Computed values

r2SCAN gives YCrTeO6(0001) in P-31c an OH adsorption energy E_ads from the exchange-correlation functional used in this trial of -0.83 eV.